According to r2SCAN+rVV10, the ligand transfer F* + SiHCl(CH3)2 → Cl* + SiHF(CH3)2, which hands Cl to a top Si atom (originally bonded to 3 N and 1 F) on β-Si3N4(0001) with 6.0 F and 6.0 NH per nm² (1.50 nm² cell) (remark: not checked against measurements) has an adsorption energy of the unreacted molecule (negative = exothermic) of -0.53 eV, a reaction energy ΔE = E(separated products) − E(separated reactants) of 0.26 eV, an E(adsorbed products) − E(separated reactants) of -0.23 eV and an E_des(product) of 0.49 eV.
According to HSE06, Fe on Ga's site next to Zn on Ga's site in beta-Ga2O3 in C2/m (charge 0, spin 2, on the Ga site with 4 O at a mean 1.84 Å and the Ga site with 6 O at a mean 2.00 Å, about C1 symmetry, nucleus: O with 1 Fe at 1.75 Å, 1 Zn at 2.03 Å and 1 Ga at 2.05 Å, 1.75 Å from the atom with the most spin) has a ¹⁷O principal hyperfine coupling constant (smallest in magnitude) of 11.5 MHz, a principal component of A(¹⁷O) with the second-largest magnitude of -12.6 MHz, a ¹⁷O principal hyperfine coupling constant (largest in magnitude) of -20.6 MHz and a core-polarization contribution to the ¹⁷O isotropic hyperfine coupling constant of 1.51 MHz.
According to r2SCAN on HSE06 geometries, a Fe–Ca defect pair (Fe(Ga)–Ca(Ga)) in alpha-GaN (charge +1, spin 5/2, about Cs symmetry, nucleus: Ga with 4 N at 1.92 to 1.97 Å, 6.24 Å from the atom with the most spin, mean of 2 alike) (remark: the ground state is unsure) has a ⁶⁹Ga quadrupole coupling constant of 19.4 MHz and a site spin magnetisation (Voronoi-cell integration) of -0.007 electrons.
At the HSE06 on r2SCAN geometries level, Co interstitial in a-Hf2Si2O5N2 (energetically preferred site of each cell, arithmetic mean over cells) (remark: not checked against measurements; a learned potential made the glass) shows a (+/2+) charge transition level above the VBM of 2.68 eV, a (0/+) charge transition level above the VBM of 3.12 eV and a (-/0) charge transition level above the VBM of 3.39 eV.
At the PBEsol on HSE06 geometries level, a Cl–Ca defect pair (Cl(O)–Ca(Zr)) in monoclinic ZrO2 (charge 0, spin 1/2, on the O site with 3 Zr at a mean 2.09 Å, about C1 symmetry, nucleus: Zr with 7 O at 2.05 to 2.25 Å, 4.5 Å from the atom with the most spin) (remark: this charge is never the stable one; the isotropic part is numerically unsure by about 3 MHz; the isotropic part lacks core polarization) shows a ⁹¹Zr isotropic hyperfine coupling constant of -6.94 MHz.
At the HSE06 on r2SCAN geometries level, an O atom (bonded to 3 Ga; 2.84 Å from the defect) at interstitial H (charge +1; as a hydroxyl; nearest metals Ga at 2.3 Å, Ga at 2.4 Å, Ga at 2.5 Å, Ga at 2.6 Å and Ga at 3.4 Å) in amorphous Ga-Zn oxide (Ga:Zn = 5:1) (remark: such values missed their lab check; a learned potential made the glass; includes a lasting rearrangement of the glass) shows a C_Q(¹⁷O) of 6.11 MHz.
According to optB88-vdW on rev-vdW-DF2 geometries, an ordered monolayer of the phosphonic acid C12H27O3P (R-PO(OH)2 → RPO3* + H2, R = dodecyl) on clean Pt(111) (remark: not checked against measurements; a small difference, which magnifies errors) has a reaction energy ΔE_r per molecule inserted into the monolayer (from 3.75 to 4.28 molecules/nm², negative if downhill) of -1.7 eV and a reaction energy ΔE_r per molecule inserted into the monolayer (from 4.28 to 5.00 molecules/nm², negative if downhill) of -0.8 eV.
According to r2SCAN+rVV10//rev-vdW-DF2, the reaction HI* → H* + I* on Mo(110) precovered with 2.9 (CH3)3CN per nm² (1.75 nm² cell) (remark: the same calculation in rev-vdW-DF2 missed its lab check on clean surfaces' barriers; any barrier to entering the layer is left out; the saddle is mainly another motion than the bond's breaking) has a transition-state level on the energy profile, with the gas-phase reactant as zero of -0.65 eV.
At the r2SCAN+rVV10 level, the band of the Si-H stretch of SiH bonded to three Si (one mode per cell) at the reacting site after the step BH3(g) → BH2* + H* (at two neighbouring top atoms (bare Si and bare Si)) on otherwise H-terminated Si(111) (cell area 1.2 nm²) (remark: the product may have lower forms) shows a harmonic frequency of 2149 cm⁻¹, an anharmonic frequency (Morse estimate) of 2069 cm⁻¹ and a harmonic frequency of the deuterated isotopologue (D replacing H) of 1546 cm⁻¹.
According to harmonic transition-state theory on r2SCAN+rVV10//rev-vdW-DF2, the splitting of surface-bound C2H5 into adsorbed CH3CH and one hydrogen adatom on the aluminum-terminated (110) face of Al3Ti precovered with 10.7 carbon atoms per square nanometer (surface cell area 1.4 nm²) (remark: the same calculation in rev-vdW-DF2 missed its lab check on clean surfaces' barriers; the surface itself rearranges; the layer rearranges into a lower form than its reference; the layer has a lower arrangement that the search missed; the barrier may be too high, as the path starts above the reactants' lowest state; counts from the reactant's rearranged layer; the top may be too high, as its layer is in a higher form than the reactant's; may include a further rebuilding of the surface) has a base-10 logarithm of the forward reaction rate constant in s⁻¹ at 200 °C of -6.4, a base-10 logarithm of the forward reaction rate constant in s⁻¹ at 300 °C of -3.1 and a base-10 logarithm of the forward reaction rate constant in s⁻¹ at 400 °C of -0.8.
At the r2SCAN-D4/SMD//B3LYP-D4 level, the aqueous cleavage of the Si-H bond of Si(OH)-H on an edge of a ten-atom cage cut from silicon and capped with H, as on a (100) face (a cluster model of silicon) by acid hydrolysis with H3O⁺ (3 further explicit waters, etchant at 1 mol/L, direct path with no adduct) (remark: this method missed its lab check; probably too high, as the hydronium must stay beside the bond) shows a Gibbs free energy of association of the separated reactants into the reactant complex at 25 °C of 23.9 kJ mol⁻¹, an activation free energy ΔG‡ for Si–H scission with Si–O bond formation and H transfer at 25 °C (referenced to infinitely separated reactants) of 106.9 kJ mol⁻¹ and a product-complex free energy at 25 °C, referenced to the free reactants of -41.0 kJ mol⁻¹.
According to r²SCAN, self-trapped holes (a peroxide at charge +2) in amorphous In-Ga-Zn oxide (In:Ga:Zn = 2:3:1) (charge +2, as a peroxide ion, with O bonded to Zn at 1.89 Å, Ga at 1.94 Å, and O bonded to In at 2.07 Å) (remark: a learned potential made the glass) has a distance between the two bonded oxygen atoms of 1.491 angstrom, a wavenumber of the highest harmonic normal mode of the defect in a frozen host of 874 cm⁻¹ and an avg. Bader charge per atom of that O of -0.66 e.
According to RPBE, S substituting for Cu at the coincidence interface of Al-terminated θ-CuAl2(001) with TiN(001) (one solute atom per 0.72 nm², with TiN strained 0.3% and 0.3% to fit a 1:4 surface-cell match at 0° rotation) (remark: the same calculation in r2SCAN missed its lab check; an idealized interface, with no sites tried inside the TiN) has a Rice-Wang embrittlement energy per solute atom, signed negative for embrittlers and positive for cohesion enhancers, solute ending up on the TiN fracture surface of -0.23 eV.
According to HSE06 ΔSCF on r2SCAN+rVV10 geometries, an N atom (in a molecule with no bond to the surface; bonded to 2 H and N) of intact adsorbed N2H4 on α-cristobalite SiO2(101) surface with 2.4 OSi(CH3)3 and 2.4 OH groups per nm² (coverage = 0.61/nm2) (remark: its lab check passed, but had no case like this; one of several forms of this termination) has a N 1s core-level binding energy (CLBE, from the surface's pre-adsorption vacuum level, aligned to one measured peak) of 404.70 eV.
At the optB86b-vdW on r2SCAN geometries level, Y on Ni's site in NiAl in Pm-3m (remark: not checked against measurements; may not be converged with the cell's size) shows an Y impurity formation energy, referenced to bulk Y and bulk Ni of 3.62 eV.
According to HISS + one-dimensional multiphonon theory with HSE06 coupling, W substituting for Al (W(Al)) in alpha-Al2O3 (spin-polarized, total moment 2 μB at charge state -1 and 1 μB at charge state -2) (remark: one charge is never the lowest (negative U); a lower state was found; such values missed their lab check badly, and real capture can be far faster) has a direct non-radiative multiphonon capture cross-section for electrons at 300 K, defect initially in charge state -1 of 6.3e-20 cm².
According to harmonic transition-state theory on RPBE//rev-vdW-DF2, bromine transfer from adsorbed SiHBr2 to the Si-terminated (10-11) surface of hexagonal MoSi2 to form adsorbed SiHBr (remark: the surface itself rearranges; the path may not begin at the reactant's pose) has a log10 of the backward rate constant in site⁻¹ s⁻¹ at 300 °C and unit coverages of 4.8.
According to PBEsol, carbon atoms inserted at random interstitial positions in CoSi in P213 (6.2 per 100 host sites, ferromagnetic initial configuration) (remark: the interstitials may not be on their most stable site; a cell changed shape, which a film might not allow; not fully relaxed) has a density ρ of 6.61 g/cm³ and a (V − V_perfect)/V_perfect at equal number of lattice sites (uncertainty ≥ 0.5 pp) of 5.4 %.
At the HSE06 level, a H–Sc defect pair (H(i)–Sc(Hf)) in ordered Hf0.5Zr0.5O2 in Pc (polar orthorhombic phase, Hf and Zr in alternate (001) planes, charge -1, spin 1/2, about C1 symmetry, nucleus: Zr with 7 O at 2.06 to 2.30 Å, with the most spin) (remark: not checked against measurements; this charge is never the stable one) shows a quadrupole interaction constant eQV_zz/h for zirconium-91 of 29.6 MHz and a η_EFG of 0.31.
According to TASK, an O vacancy with added F near the interface of SiO2 on the polar faces of GaN (1.4 Å into the amorphous SiO2 from interface 2, the N face, (000-1), of GaN against SiO2) (remark: one site in one model; one charge is only metastable; the same calculation in HSE06 missed its lab check) has an E(+1/0) − E_V, with E_V of GaN of 3.57 eV.
According to r2SCAN with HSE06 band edges + a polaron self-interaction correction, Sr on Zr's site in ZrSiO4 in I41/amd (in the growth that favours it most, with chemical potentials relative to the elements of -6.16 eV for Sr and -9.29 eV for Zr) (remark: not checked against measurements) has a defect formation energy ΔH_D,q (q = -1, E_F = E_V) of 6.67 eV.
At the LAK on r2SCAN geometries level, an In atom (bonded to 5 O; to 6 O without the defect; 2.92 Å from the defect) at interstitial H (charge -1; as H on metal; nearest metals Ga at 1.6 Å, Ga at 2.9 Å, In at 2.9 Å, In at 3.0 Å and Ga at 3.2 Å) in In-Ga-O in the amorphous phase (In:Ga at. ratio 3:1) (remark: such values missed their lab check, which had only other elements; a learned potential made the glass; usually not the lowest form at this charge) shows a ¹¹⁵In quadrupolar coupling constant C_Q of -183 MHz.
At the ωB97M-V//ωB97X-D3(BJ) level, the vapor-phase conversion of RuOF4 and Al(CH3)2Cl into RuOClF3 and Al(CH3)2F by exchange of ligands (remark: not checked against measurements) shows a singlet TS enthalpy at 298 K with respect to the isolated reactants (step 1 of 2) of -38.4 kJ mol⁻¹.
At the PBEsol on r2SCAN geometries level, V on Ta's site in Ta2AlC in P63/mmc (remark: not checked against measurements) shows a V impurity formation energy, referenced to bulk V and bulk Ta of 0.20 eV.
According to PBEsol on HSE06 geometries, interstitial O (charge 0; 0.3 Å into the amorphous Al2O3 from the interface; nearest its centre are O at 0.0 Å, O at 1.5 Å and Al at 1.8 Å) in a stack of amorphous InGaZn4O7 with an amorphous Al2O3 overlayer (remark: atoms' shifts narrowly missed their lab check; one small model of the interface) has a defect-induced initial-state O 1s binding-energy shift averaged over 2 atoms 2.9 Å from the defect center (lower-valued of 2 site types at that distance) of -0.06 eV, a defect-induced ΔE_B(O 1s) (initial state, one atom 2.9 Å from the defect center, higher of 2 distinct values there) of 0.08 eV, an initial-state Ga 2p binding energy shift due to the defect, for a single atom 2.9 Å from the defect centre of -0.01 eV, an initial-state Al 2p binding energy shift due to the defect, for a single atom 3.0 Å from the defect centre of 0.04 eV, an initial-state O 1s binding energy shift due to the defect, for a single atom 3.0 Å from the defect centre of -0.07 eV and a defect-induced O 1s BE shift without final-state effects (one atom 3.1 Å from the defect center, lower signed value of the 2 site types there) of -0.09 eV.
According to PBEsol on r2SCAN geometries, Y at a substitutional site (Y(Ir)) in Ir in Fm-3m (remark: not checked against measurements) has a heat of solution of Y from bulk yttrium of -0.57 eV.
According to rev-vdW-DF2, gaseous Er(C11H20N2)(C11H19N2)3 (C11H20N2 has SMILES CC(C)(C)c1cc(C(C)(C)C)[nH]n1, C11H19N2 has SMILES CC(C)(C)c1cc(C(C)(C)C)[n-]n1) (from the crystal with space group P21/c, 4 formula units per primitive cell) has a molecular dipole moment of 4.84 D and an Er-N bond length (avg.) of 2.311 angstrom.
At the HSE06 ΔSCF level, a Si atom (bonded to 2 O at 1.64 to 1.66 Å, 1 C at 1.97 Å and 1 Si at 2.48 Å; 1.4 Å from the defect's centre; 1.6 Å into the amorphous SiO2 from the interface) at an O vacancy (charge 0; 2.6 Å into the amorphous SiO2 from the interface) in a stack of SiO2 on (1-100)-oriented SiC (4H polytype) (remark: atoms' shifts narrowly missed their lab check; one small model of the interface; the frozen core made Si's shifts 12% too large in test molecules; includes this model's interface dipole) shows a Si 2p XPS chemical shift from the mean binding energy in the defect-free 4H-SiC interior of 1.30 eV.
At the r²SCAN level, Ag_Co at the Si-terminated CoSi2(111)/β-Si3N4(0001) coincidence interface (one solute atom per 0.49 nm², with Si3N4 strained -1.2% and -1.2% to fit a 4:1 surface-cell match at 0° rotation) (remark: not checked against measurements; an idealized interface, with no sites tried inside the Si3N4; depends on the coverage, as the cell is narrow) shows an E_seg at the most stable segregation site, relative to a substitutional site in bulk CoSi2 (negative if bound) of -0.95 eV.
According to r2SCAN+rVV10, an adatom of H on free-standing monolayer ZrNCl (β) (remark: depends on the cell's size; a carrier spreads over the cell; the same atoms are lower as another defect; not checked against measurements) has a binding energy of the free neutral atom to the sheet (positive if bound) of 0.09 eV.
At the r2SCAN with semicore states level, an O atom (bonded to 1 In and 2 Ga at 1.86 to 2.10 Å) in amorphous In-Ga oxide (In:Ga = 1:2) (defect-free, quenched sample 7) (remark: such values missed their lab check; a learned potential made the glass) shows a C_Q(¹⁷O) of 4.61 MHz.
According to PBEsol ΔSCF on HSE06 geometries, an O atom (bonded to 1 H at 0.97 Å and 3 Hf at 2.21 to 2.83 Å; bonded to the added H; 1.8 Å into the amorphous HfO2 from the interface) at an O vacancy with added H (charge +3; 0.9 Å into the amorphous HfO2 from the interface) in a stack of amorphous SiO2 with an amorphous HfO2 overlayer (remark: atoms' shifts narrowly missed their lab check; one small model of the interface; includes a wider rearrangement of the stack; atoms move off their sites; the passivant doesn't stay bonded at the defect) has a core-level shift (CLS) of O 1s from its mean binding energy inside the pristine (defect-free) amorphous HfO2 of 2.17 eV, an initial-state part of ΔE_B(O 1s) w.r.t. the mean E_B of interior sites in amorphous HfO2 with the defect absent of 1.43 eV and a final-state contribution to the O 1s core-level shift relative to the mean line inside defect-free amorphous HfO2 of 0.74 eV.